crystal  symmetry  system  theory  remark  energy per 6-atom cell relative to the spin state with moments of up to 0.18 μB summing to 0.19 μB [eV]
molybdenum phosphide (MoP)  #187  freestanding 0.58-nm-diameter nanowire oriented along the [21̄1̄0] direction, one 6-atom Mo₃P₃ unit per period, alternative magnetic configuration with atomic moments totaling 0.07 μB, the largest 0.06 μB  r²SCAN  magnetic here, unlike the bulk, perhaps spuriously; functionals differ widely on its moments; its moments gain little, and may vanish with more k-points  0.002